First-principles data

Formula; System; Theory; Remark; Result
amorphous oxide with a metal composition of In:Ga:Zn = 10:1:1; "O atom (bonded to 4 In; 3.53 Å from the defect) at interstitial H (charge +1; as a hydroxyl; nearest metals Zn at 2.5 Å, In at 2.8 Å, In at 2.9 Å, In at 2.9 Å and In at 3.0 Å)"; r2SCAN; "such values missed their lab check; a learned potential made the glass"; "nuclear quadrupole coupling constant C_Q of ¹⁷O 0.64 MHz; η (EFG) 0.19"
amorphous In-Zn oxide (In:Zn = 5:1); "O atom (bonded to 3 In and 1 Zn; 2.83 Å from the defect) at interstitial H (charge -1; as H on metal; nearest metals Zn at 1.8 Å, In at 2.0 Å, In at 3.3 Å, In at 3.3 Å and In at 3.4 Å)"; HSE06 on r²SCAN geometries; "such values missed their lab check; a learned potential made the glass; usually not the lowest form at this charge"; nuclear quadrupole coupling constant C_Q of ¹⁷O 3.81 MHz
amorphous oxide of Ga and Zn in the atomic ratio 2:1; "O atom (bonded to 2 Ga and 1 Zn; 3.02 Å from the defect) at an O vacancy holding one H (charge -1; as H on metal; the missing O was bonded to 2 Ga and 1 Zn; nearest metals Ga at 1.6 Å, Zn at 1.8 Å, Ga at 3.1 Å, Zn at 3.4 Å and Ga at 3.5 Å)"; LAK on r²SCAN geometries; "such values missed their lab check; a learned potential made the glass; metals trap two of the electrons"; nuclear quadrupole coupling constant C_Q of ¹⁷O 2.68 MHz
amorphous oxide with a metal composition of In:Ga:Zn = 5:1:6; "O atom (bonded to 3 In; 3.02 Å from the defect) at an O vacancy (charge +2; the missing O was bonded to 1 In and 2 Zn; nearest metals In at 2.2 Å, Zn at 2.7 Å, Zn at 2.8 Å, Zn at 2.8 Å and Zn at 3.0 Å)"; HSE06 on r²SCAN geometries; "such values missed their lab check; a learned potential made the glass; includes a lasting rearrangement of the glass"; nuclear quadrupole coupling constant C_Q of ¹⁷O 5.67 MHz
amorphous oxide of Ga and Zn in the atomic ratio 5:1; O atom (bonded to 3 Ga at 1.88 to 1.91 Å), defect-free, quenched sample 5; r²SCAN with semicore states; "such values missed their lab check; a learned potential made the glass"; nuclear quadrupole coupling constant C_Q of ¹⁷O 6.09 MHz
amorphous oxide of In and Ga in the atomic ratio 1:2; O atom (bonded to 1 In and 2 Ga at 1.85 to 2.11 Å) (the lower in coupling of 2 such), defect-free, quenched sample 5; r²SCAN with semicore states; "such values missed their lab check; a learned potential made the glass"; nuclear quadrupole coupling constant C_Q of ¹⁷O 5.50 MHz
amorphous oxide with a metal composition of In:Ga:Zn = 1:2:1; "O atom (neighbours Ga at 1.83 Å (which has 4 O), Ga at 1.90 Å (5 O), Zn at 2.02 Å (3 O); 3.66 Å from the defect) at an O vacancy holding one H (charge -1; as H on metal; the missing O was bonded to 1 In, 1 Ga and 1 Zn; nearest metals Ga at 1.8 Å, Zn at 2.1 Å, In at 2.6 Å, Zn at 3.0 Å and Ga at 3.2 Å)"; HSE06 on r²SCAN geometries; "such values missed their lab check; a learned potential made the glass; it may ionize in a larger cell; metals trap two of the electrons, and in HSE06 such forms are almost never as stable as charge +1; the sign means little, as η is near 1"; "nuclear quadrupole coupling constant C_Q of ¹⁷O -4.10 MHz; η (EFG) 0.94"
amorphous oxide with a metal composition of In:Ga:Zn = 2:3:1; "O atom (bonded to 1 In and 3 Ga; 3.68 Å from the defect) at interstitial H (charge +1; as a hydroxyl; nearest metals Ga at 2.4 Å, Ga at 2.5 Å, Ga at 2.9 Å, Ga at 2.9 Å and In at 3.4 Å)"; HSE06 on r²SCAN geometries; "such values missed their lab check; a learned potential made the glass"; nuclear quadrupole coupling constant C_Q of ¹⁷O 3.04 MHz
amorphous In-Ga oxide (In:Ga = 2:1); "O atom (bonded to 1 In and 2 Ga; 2.60 Å from the defect) at an O vacancy with one H 4.3 Å away (charge -1; as H on metal; the missing O was bonded to 2 In and 1 Ga; the metals nearest to the vacant site are In at 1.8 Å, In at 2.0 Å, In at 2.2 Å, In at 2.3 Å and In at 3.8 Å)"; HSE06 on r²SCAN geometries; "such values missed their lab check; a learned potential made the glass; it may ionize in a larger cell; metals trap two of the electrons, and in HSE06 such forms are almost never as stable as charge +1"; nuclear quadrupole coupling constant C_Q of ¹⁷O 5.89 MHz
amorphous oxide of In and Ga in the atomic ratio 3:1; "O atom (bonded to 4 In; 3.21 Å from the defect) at interstitial H (charge -1; as H on metal; nearest metals In at 1.7 Å, In at 2.1 Å, In at 2.9 Å, Ga at 3.0 Å and In at 3.6 Å)"; LAK on r²SCAN geometries; "such values missed their lab check; a learned potential made the glass; usually not the lowest form at this charge; includes a lasting rearrangement of the glass"; nuclear quadrupole coupling constant C_Q of ¹⁷O -2.00 MHz
amorphous oxide of In and Zn in the atomic ratio 2:1; "O atom (bonded to 4 In; 3.55 Å from the defect) at two interstitial H from a split H2 (charge 0; as one H on metal and a hydroxyl; the metals nearest to either H are Zn at 1.6 Å, Zn at 2.4 Å, In at 2.5 Å, Zn at 2.6 Å and In at 2.7 Å)"; LAK on r²SCAN geometries; "such values missed their lab check; a learned potential made the glass"; nuclear quadrupole coupling constant C_Q of ¹⁷O 3.20 MHz
amorphous oxide of In and Ga in the atomic ratio 1:5; "O atom (bonded to 1 In and 2 Ga; 2.99 Å from the defect) at an O vacancy holding one H (charge +1; as H on metal; the missing O was bonded to 3 Ga; nearest metals Ga at 1.9 Å, Ga at 2.2 Å, Ga at 2.5 Å, Ga at 3.4 Å and Ga at 3.4 Å)"; LAK on r²SCAN geometries; "such values missed their lab check; a learned potential made the glass; includes a lasting rearrangement of the glass; the sign means little, as η is near 1"; nuclear quadrupole coupling constant C_Q of ¹⁷O 4.05 MHz
reduced-density amorphous InGaZnO4 (ρ = 5.53 g cm⁻³); "O atom (bonded to 2 In and 2 Zn; to 2 In and 1 Zn without the defect; 3.70 Å from the defect) at interstitial H (charge +1; as a hydroxyl; nearest metals Ga at 2.3 Å, Zn at 2.3 Å, Zn at 2.7 Å, Ga at 2.8 Å and In at 3.0 Å)"; r2SCAN; "such values missed their lab check; a learned potential made the glass"; "nuclear quadrupole coupling constant C_Q of ¹⁷O -1.92 MHz; η (EFG) 0.13"
amorphous oxide of Ga and Zn in the atomic ratio 1:1; O atom (bonded to 2 Ga and 2 Zn at 1.83 to 2.47 Å), defect-free, quenched sample 8; LAK on r²SCAN geometries; "such values missed their lab check; a learned potential made the glass"; nuclear quadrupole coupling constant C_Q of ¹⁷O 4.65 MHz
amorphous oxide with a metal composition of In:Ga:Zn = 1:4:1; "O atom (bonded to 3 Ga; 3.60 Å from the defect) at interstitial H (charge -1; as H on metal; nearest metals Ga at 1.7 Å, Ga at 1.8 Å, Ga at 2.7 Å, Ga at 2.9 Å and Zn at 3.2 Å)"; r2SCAN; "such values missed their lab check; a learned potential made the glass; usually not the lowest form at this charge"; "nuclear quadrupole coupling constant C_Q of ¹⁷O 5.43 MHz; η (EFG) 0.19"
In2O3 in the amorphous state; "O atom (bonded to 4 In; 3.44 Å from the defect) at interstitial H (charge -1; as H on metal; nearest metals In at 2.0 Å, In at 2.1 Å, In at 2.4 Å, In at 2.8 Å and In at 3.3 Å)"; r2SCAN; "such values missed their lab check; a learned potential made the glass; usually not the lowest form at this charge"; "nuclear quadrupole coupling constant C_Q of ¹⁷O -2.09 MHz; η (EFG) 0.49"
amorphous oxide with a metal composition of In:Ga:Zn = 3:2:1; "O atom (bonded to 1 In, 1 Ga and 1 Zn; 3.00 Å from the defect) at interstitial H (charge -1; as H on metal; nearest metals Ga at 1.6 Å, Zn at 1.8 Å, Ga at 2.9 Å, Ga at 3.2 Å and In at 3.4 Å)"; LAK on r²SCAN geometries; "such values missed their lab check; a learned potential made the glass; usually not the lowest form at this charge"; nuclear quadrupole coupling constant C_Q of ¹⁷O 5.10 MHz
Ga2O3 in the amorphous state; "O atom (bonded to 3 Ga; 3.86 Å from the defect) at an O vacancy holding one H (charge +1; as H on metal; the missing O was bonded to 3 Ga; nearest metals Ga at 1.9 Å, Ga at 2.0 Å, Ga at 2.4 Å, Ga at 2.8 Å and Ga at 3.6 Å)"; r2SCAN; "such values missed their lab check; a learned potential made the glass"; "nuclear quadrupole coupling constant C_Q of ¹⁷O 6.00 MHz; η (EFG) 0.82"
amorphous oxide of In and Ga in the atomic ratio 1:1; "O atom (of a hydroxyl; neighbours Ga at 1.87 Å (which has 4 O), In at 2.16 Å (5 O); H at 0.996 Å; 1.0 Å from the defect) at interstitial H (charge +1; as a hydroxyl; nearest metals Ga at 2.3 Å, Ga at 2.5 Å, In at 2.7 Å, In at 2.8 Å and Ga at 3.3 Å)"; r2SCAN; "such values missed their lab check; a learned potential made the glass; includes a lasting rearrangement of the glass"; "nuclear quadrupole coupling constant C_Q of ¹⁷O 6.23 MHz; η (EFG) 0.29"
amorphous oxide with a metal composition of In:Ga:Zn = 3:1:2; "O atom (bonded to 3 In and 1 Zn; 3.35 Å from the defect) at an O vacancy (charge 0; the missing O was bonded to 2 In, 1 Ga and 1 Zn; nearest metals In at 1.7 Å, Ga at 1.8 Å, In at 2.7 Å, Zn at 2.7 Å and Ga at 3.6 Å)"; LAK on r²SCAN geometries; "such values missed their lab check; a learned potential made the glass"; nuclear quadrupole coupling constant C_Q of ¹⁷O -1.99 MHz
amorphous oxide with a metal composition of In:Ga:Zn = 4:1:1; O atom (bonded to 2 In and 1 Ga at 1.84 to 2.06 Å), defect-free, quenched sample 6; LAK on r²SCAN geometries; "such values missed their lab check; a learned potential made the glass"; nuclear quadrupole coupling constant C_Q of ¹⁷O 4.90 MHz
amorphous Ga-Zn oxide (Ga:Zn = 1:5); "O atom (bonded to 1 Ga and 3 Zn; 3.81 Å from the defect) at interstitial H (charge -1; as H on metal; nearest metals Zn at 1.6 Å, Zn at 1.8 Å, Zn at 3.0 Å, Zn at 3.0 Å and Zn at 3.2 Å)"; r2SCAN; "such values missed their lab check; a learned potential made the glass; usually not the lowest form at this charge"; "nuclear quadrupole coupling constant C_Q of ¹⁷O -2.48 MHz; η (EFG) 0.65"
amorphous oxide with a metal composition of In:Ga:Zn = 5:1:3; "O atom (bonded to 3 In; 2.92 Å from the defect) at an O vacancy (charge +2; the missing O was bonded to 3 In and 1 Zn; nearest metals Zn at 2.1 Å, In at 2.5 Å, In at 2.6 Å, In at 2.8 Å and Zn at 3.1 Å)"; r2SCAN; "such values missed their lab check; a learned potential made the glass; includes a lasting rearrangement of the glass"; "nuclear quadrupole coupling constant C_Q of ¹⁷O 4.51 MHz; η (EFG) 0.70"
amorphous oxide with a metal composition of In:Ga:Zn = 1:1:2; O atom (bonded to 2 Ga and 2 Zn at 1.91 to 2.05 Å), defect-free, quenched sample 7; LAK on r²SCAN geometries; "such values missed their lab check; a learned potential made the glass"; nuclear quadrupole coupling constant C_Q of ¹⁷O -1.11 MHz